Calculated properties

1. AgNCO in P21/m, Ge substituting for N, 1 in 8: r2SCAN (remark: doubtful: it includes the strain energy of another functional's geometry) substitution energy 2.34 eV
2. SrYIr4 in F-43m, La substituting for Sr, 1 in 4: r2SCAN+D3(BJ)-ATM substitution energy -1.25 eV
3. rhombohedral TaNiSi in #166, zinc substitutional on silicon, substitution level 1/8: HSE06 (remark: doubtful: it includes the strain energy of another functional's geometry) substitution energy 1.23 eV
4. Ru2Si in Pnma, Ag substituting for Si, 1 in 8: MACE-MPA-0 (machine-learned potential) substitution energy 3.96 eV